Computed values

LAK predicts that Hf2In5 [#127] (crystal structure from r2SCAN) has a (ρ₀λ)_a, constant mean free path of 45.8 ×10⁻¹⁶ Ω m², a resistivity–mean free path product for transport along c, constant-λ approximation of 10.6 ×10⁻¹⁶ Ω m² and a resistivity-mean free path product ρλ in the constant-λ approximation (from the orientationally averaged conductivity) of 21.7 ×10⁻¹⁶ Ω m².

HSE predicts that D024 HfPt3 [P63/mmc] (r2SCAN structure) has a (ρ₀λ)_a, constant mean free path of 96.9 ×10⁻¹⁶ Ω m², a resistivity–mean free path product for transport along c, constant-λ approximation of 49.7 ×10⁻¹⁶ Ω m² and a resistivity-mean free path product ρλ in the constant-λ approximation (from the orientationally averaged conductivity) of 73.6 ×10⁻¹⁶ Ω m².

TASK gives ScNi2Si2 [#139] (remark: not checked against measurements) a (ρ₀λ)_a, constant mean free path of 11.5 ×10⁻¹⁶ Ω m², a resistivity–mean free path product for transport along c, constant-λ approximation of 6.52 ×10⁻¹⁶ Ω m² and a ρλ averaged over directions at constant λ of 9.17 ×10⁻¹⁶ Ω m².

r2SCAN+SOC predicts that Mg4Rh7As6 [#229] (crystal structure from r2SCAN) has a ρ₀ × λ, isotropic constant electron mean free path of 29.2 ×10⁻¹⁶ Ω m².

r2SCAN+SOC predicts that ditantalum silicide [#140] (remark: not checked against measurements) has a (ρ₀λ)_a, constant mean free path of 26.1 ×10⁻¹⁶ Ω m², a resistivity–mean free path product for transport along c, constant-λ approximation of 19.4 ×10⁻¹⁶ Ω m² and a ρλ averaged over directions at constant λ of 23.4 ×10⁻¹⁶ Ω m².

HSE predicts that LaCu2Ge2 [#139] (crystal structure from r2SCAN) has a (ρ₀λ)_a, constant mean free path of 17.2 ×10⁻¹⁶ Ω m², a resistivity–mean free path product for transport along c, constant-λ approximation of 13.3 ×10⁻¹⁶ Ω m² and a resistivity-mean free path product ρλ in the constant-λ approximation (from the orientationally averaged conductivity) of 15.7 ×10⁻¹⁶ Ω m².

GGA-PBEsol predicts that Y3Cu4Sn4 [#71] (structure optimized with r2SCAN, axes chosen so that c > b > a) has a (ρ₀λ)_a, constant mean free path of 23.7 ×10⁻¹⁶ Ω m², a b-axis ρ₀λ figure of merit in the constant-mean-free-path approximation of 35.1 ×10⁻¹⁶ Ω m², a resistivity–mean free path product for transport along c, constant-λ approximation of 49.3 ×10⁻¹⁶ Ω m² and a resistivity-mean free path product ρλ in the constant-λ approximation (from the orientationally averaged conductivity) of 32.9 ×10⁻¹⁶ Ω m².

r2SCAN+SOC predicts that B2 PdIn (crystal structure from r2SCAN) has a ρ₀ × λ, isotropic constant electron mean free path of 9.06 ×10⁻¹⁶ Ω m².